First-principles data

TlInS2 in I222 by DFT-LDA (remark: doubtful: it includes the strain energy of another functional's geometry) -> energy of mixing from TlS and InS in the I4/mcm structure 0.944 meV/atom